Computed values

scalar-relativistic PBE0 predicts that an isolated system of one neutral argon atom and one neutral technetium atom (lowest electronic state found, relative to the separate atoms) (remark: not checked against measurements) has an interaction energy ΔE_int at 0.25 Å of 8296.2 eV, an interaction energy ΔE_int at 0.3 Å of 5489.0 eV, an interaction energy ΔE_int at 0.35 Å of 3821.3 eV, an interaction energy ΔE_int at 0.4 Å of 2657.5 eV, an interaction energy ΔE_int at 0.45 Å of 1899.5 eV and an interaction energy ΔE_int at 0.5 Å of 1400.0 eV. scalar-relativistic LDA gives an isolated system of one neutral chromium atom and one neutral bismuth atom (lowest electronic state found, relative to the separate atoms) (remark: not checked against measurements) an interaction energy ΔE_int at 0.3 Å of 10968.0 eV, an interaction energy ΔE_int at 0.35 Å of 7269.6 eV, an interaction energy ΔE_int at 0.4 Å of 4967.5 eV, an interaction energy ΔE_int at 0.45 Å of 3518.3 eV, an interaction energy ΔE_int at 0.5 Å of 2559.2 eV and an interaction energy ΔE_int at 0.6 Å of 1399.1 eV. scalar-relativistic r²SCAN gives an isolated system of one neutral xenon atom and one neutral hafnium atom (lowest electronic state found, relative to the separate atoms) (remark: not checked against measurements; lacks spin-orbit coupling, which matters here) an interaction energy ΔE_int at 2 Å of 7.821 eV, an interaction energy ΔE_int at 2.2 Å of 3.855 eV, an interaction energy ΔE_int at 2.4 Å of 1.931 eV, an interaction energy ΔE_int at 2.6 Å of 0.951 eV, an interaction energy ΔE_int at 2.8 Å of 0.477 eV and an interaction energy ΔE_int at 3 Å of 0.248 eV. scalar-relativistic ωB97M-V gives an isolated pair of neutral H and Au atoms (lowest electronic state found, relative to the separate atoms) (remark: not checked against measurements) an interaction energy ΔE_int at 0.07 Å of 8519.6 eV, an interaction energy ΔE_int at 0.1 Å of 4844.9 eV, an interaction energy ΔE_int at 0.125 Å of 3307.1 eV, an interaction energy ΔE_int at 0.15 Å of 2357.9 eV, an interaction energy ΔE_int at 0.2 Å of 1306.7 eV and an interaction energy ΔE_int at 0.25 Å of 798.2 eV. scalar-relativistic PBE0 gives an isolated system of one neutral scandium atom and one neutral bromine atom (lowest electronic state found, relative to the separate atoms) (remark: not checked against measurements) an interaction energy ΔE_int at 0.6 Å of 729.9 eV, an interaction energy ΔE_int at 0.7 Å of 450.7 eV, an interaction energy ΔE_int at 0.8 Å of 291.2 eV, an interaction energy ΔE_int at 0.9 Å of 190.2 eV, an interaction energy ΔE_int at 1 Å of 123.9 eV and an interaction energy ΔE_int at 1.1 Å of 81.50 eV. scalar-relativistic MP2 gives an isolated system of one neutral calcium atom and one neutral thallium atom (lowest electronic state found, relative to the separate atoms) (remark: not checked against measurements) an interaction energy ΔE_int at 0.4 Å of 4295.6 eV, an interaction energy ΔE_int at 0.45 Å of 3043.1 eV, an interaction energy ΔE_int at 0.5 Å of 2220.0 eV, an interaction energy ΔE_int at 0.6 Å of 1261.0 eV, an interaction energy ΔE_int at 0.7 Å of 738.6 eV and an interaction energy ΔE_int at 0.8 Å of 446.0 eV. scalar-relativistic LDA predicts that an isolated system of one neutral helium atom and one neutral magnesium atom (lowest electronic state found, relative to the separate atoms) (remark: not checked against measurements) has an interaction energy ΔE_int at 0.05 Å of 5044.4 eV, an interaction energy ΔE_int at 0.07 Å of 3249.9 eV, an interaction energy ΔE_int at 0.1 Å of 1966.7 eV, an interaction energy ΔE_int at 0.125 Å of 1395.8 eV, an interaction energy ΔE_int at 0.15 Å of 1031.9 eV and an interaction energy ΔE_int at 0.2 Å of 612.5 eV. scalar-relativistic PBE0 predicts that an isolated system of one neutral rhodium atom and one neutral antimony atom (lowest electronic state found, relative to the separate atoms) (remark: not checked against measurements) has an interaction energy ΔE_int at 0.8 Å of 635.5 eV, an interaction energy ΔE_int at 0.9 Å of 399.3 eV, an interaction energy ΔE_int at 1 Å of 257.3 eV, an interaction energy ΔE_int at 1.1 Å of 167.5 eV, an interaction energy ΔE_int at 1.2 Å of 108.3 eV and an interaction energy ΔE_int at 1.3 Å of 69.25 eV. scalar-relativistic CCSD(T) predicts that an isolated system of one neutral argon atom and one neutral copper atom (lowest electronic state found, relative to the separate atoms) (remark: not checked against measurements) has an interaction energy ΔE_int at 1.8 Å of 2.044 eV, an interaction energy ΔE_int at 2 Å of 0.938 eV, an interaction energy ΔE_int at 2.2 Å of 0.496 eV, an interaction energy ΔE_int at 2.4 Å of 0.295 eV, an interaction energy ΔE_int at 2.6 Å of 0.184 eV and an interaction energy ΔE_int at 2.8 Å of 0.115 eV. scalar-relativistic CCSD(T) gives an isolated system of one neutral scandium atom and one neutral iodine atom (lowest electronic state found, relative to the separate atoms) (remark: not checked against measurements) an interaction energy ΔE_int at 0.7 Å of 632.2 eV, an interaction energy ΔE_int at 0.8 Å of 403.2 eV, an interaction energy ΔE_int at 0.9 Å of 270.3 eV, an interaction energy ΔE_int at 1 Å of 185.4 eV, an interaction energy ΔE_int at 1.1 Å of 127.0 eV and an interaction energy ΔE_int at 1.2 Å of 86.29 eV. scalar-relativistic r²SCAN predicts that an isolated system of one neutral titanium atom and one neutral manganese atom (lowest electronic state found, relative to the separate atoms) (remark: not checked against measurements) has an interaction energy ΔE_int at 0.5 Å of 1026.8 eV, an interaction energy ΔE_int at 0.6 Å of 527.6 eV and an interaction energy ΔE_int at 0.7 Å of 278.6 eV. scalar-relativistic LDA predicts that an isolated system of one neutral sulfur atom and one neutral silver atom (lowest electronic state found, relative to the separate atoms) (remark: not checked against measurements) has an interaction energy ΔE_int at 1.2 Å of 39.58 eV, an interaction energy ΔE_int at 1.3 Å of 24.28 eV, an interaction energy ΔE_int at 1.4 Å of 14.33 eV, an interaction energy ΔE_int at 1.5 Å of 7.783 eV, an interaction energy ΔE_int at 1.6 Å of 3.480 eV and an interaction energy ΔE_int at 1.8 Å of -1.065 eV. scalar-relativistic r²SCAN gives an isolated system of one neutral yttrium atom and one neutral rhenium atom (lowest electronic state found, relative to the separate atoms) (remark: not checked against measurements) an interaction energy ΔE_int at 0.8 Å of 604.5 eV, an interaction energy ΔE_int at 0.9 Å of 364.9 eV and an interaction energy ΔE_int at 1 Å of 221.6 eV. scalar-relativistic ωB97M-V gives an isolated pair of neutral Be and Rb atoms (lowest electronic state found, relative to the separate atoms) (remark: not checked against measurements) an interaction energy ΔE_int at 0.1 Å of 10255.5 eV, an interaction energy ΔE_int at 0.125 Å of 7096.6 eV, an interaction energy ΔE_int at 0.15 Å of 5129.2 eV, an interaction energy ΔE_int at 0.2 Å of 2952.3 eV, an interaction energy ΔE_int at 0.25 Å of 1888.2 eV and an interaction energy ΔE_int at 0.3 Å of 1304.0 eV. scalar-relativistic CCSD(T) gives an isolated system of one neutral nitrogen atom and one neutral bismuth atom (lowest electronic state found, relative to the separate atoms) (remark: not checked against measurements; lacks spin-orbit coupling, which matters here) an interaction energy ΔE_int at 1.4 Å of 7.953 eV, an interaction energy ΔE_int at 1.5 Å of 2.851 eV, an interaction energy ΔE_int at 1.6 Å of -0.193 eV, an interaction energy ΔE_int at 1.8 Å of -2.714 eV and an interaction energy ΔE_int at 2 Å of -2.524 eV. scalar-relativistic PBE0 gives an isolated system of one neutral germanium atom and one neutral technetium atom (lowest electronic state found, relative to the separate atoms) (remark: not checked against measurements) an interaction energy ΔE_int at 0.7 Å of 626.2 eV, an interaction energy ΔE_int at 0.8 Å of 377.1 eV, an interaction energy ΔE_int at 0.9 Å of 236.3 eV, an interaction energy ΔE_int at 1 Å of 150.3 eV, an interaction energy ΔE_int at 1.1 Å of 95.88 eV and an interaction energy ΔE_int at 1.2 Å of 61.25 eV.